Ge-doped polar orthorhombic ZrO₂ (Pca2₁) with Ge on 6.25% of cation sites, biaxially strained (-2%) (001) film, single Zr₃₀Ge₂O₆₄ SQS, coherent polarization reversal by exchange of the polar and nonpolar spacer layers by DFT-LDA (remark: the same calculation in r2SCAN+rVV10 missed its lab check; real films switch at far lower fields) → intrinsic coercive field for forward switching, from the steepest slope of the energy path 7.8 MV/cm, theoretical intrinsic coercivity from the steepest slope of the polarization-reversal path, backward 7.8 MV/cm
polar orthorhombic (Pca21) Hf0.5Zr0.5O2 with Sc on 12.5% of the cation sites and Ta on 12.5% of the cation sites, stress-free, one quasi-random Hf12Zr12Sc4Ta4O64 cell, uniform polarization reversal with the polar and spacer layers swapping roles by r2SCAN+rVV10 (remark: this method missed its lab check; another path to the same state is lower; real films switch at far lower fields) → intrinsic coercive field for forward switching, from the steepest slope of the energy path 13.5 MV/cm, theoretical intrinsic coercivity from the steepest slope of the polarization-reversal path, backward 14.0 MV/cm
Hf₀.₅Zr₀.₅O₂ (polar orthorhombic Pca2₁) doped with Cd on 3.12% of the cation sublattice and charge-balanced by vacancies on 1.56% of O sites, zero pressure, single Zr₁₆Hf₁₅CdO₆₃ SQS realization, uniform (no nucleation or domain walls) switching through the tetragonal phase by r2SCAN+rVV10 (remark: this method missed its lab check; real films switch at far lower fields) → intrinsic coercive field for forward switching, from the steepest slope of the energy path 11.2 MV/cm, theoretical intrinsic coercivity from the steepest slope of the polarization-reversal path, backward 10.0 MV/cm
o-HfO₂ (Pca2₁, polar), (001) orientation, +2% biaxial strain, uniform P reversal, +P → tetragonal → -P by r2SCAN+rVV10 (remark: this method missed its lab check; the tetragonal structure is no minimum here, so the path may pass by others; real films switch at far lower fields) → intrinsic coercive field for forward switching, from the steepest slope of the energy path 16.8 MV/cm, theoretical intrinsic coercivity from the steepest slope of the polarization-reversal path, backward 17.2 MV/cm
Ge-doped polar orthorhombic Hf₀.₅Zr₀.₅O₂ (Pca2₁) with Ge on 9.38% of cation sites, stress-free, single Zr₁₅Hf₁₄Ge₃O₆₄ special quasirandom structure, collective polarization reversal through the Pbcm intermediate with oxygen crossing the cation planes by r2SCAN+rVV10 (remark: this method missed its lab check; real films switch at far lower fields) → intrinsic coercive field for forward switching, from the steepest slope of the energy path 19.3 MV/cm, theoretical intrinsic coercivity from the steepest slope of the polarization-reversal path, backward 19.4 MV/cm
wurtzite GaN with Sr on 8.33% of the cation sites and Sn on 8.33% of the cation sites, stress-free, one quasi-random Ga40Sr4Sn4N48 cell, uniform polarization reversal through the layered hexagonal structure by DFT-LDA (remark: the same calculation in r2SCAN+rVV10 missed its lab check; real films switch at far lower fields) → intrinsic coercive field for forward switching, from the steepest slope of the energy path 38.7 MV/cm, theoretical intrinsic coercivity from the steepest slope of the polarization-reversal path, backward 35.8 MV/cm
Ca-doped wurtzite Al₀.₆₇Sc₀.₃₃N with 6.25% cation substitution and compensating N vacancies on 2.08% of N sites, zero external stress, single Al₂₉Sc₁₆Ca₃N₄₇ SQS cell, concerted ferroelectric switching via layered hexagonal geometry by r2SCAN+rVV10 (remark: this method missed its lab check; real films switch at far lower fields) → intrinsic coercive field for forward switching, from the steepest slope of the energy path 13.7 MV/cm, theoretical intrinsic coercivity from the steepest slope of the polarization-reversal path, backward 9.1 MV/cm
polar orthorhombic (Pca21) ZrO2 with Y on 6.25% of the cation sites and Nb on 6.25% of the cation sites, (001) film at -2% biaxial strain, one quasi-random Zr28Y2Nb2O64 cell, uniform polarization reversal through the tetragonal structure by r2SCAN+rVV10 (remark: this method missed its lab check; real films switch at far lower fields) → intrinsic coercive field for forward switching, from the steepest slope of the energy path 9.8 MV/cm, theoretical intrinsic coercivity from the steepest slope of the polarization-reversal path, backward 9.9 MV/cm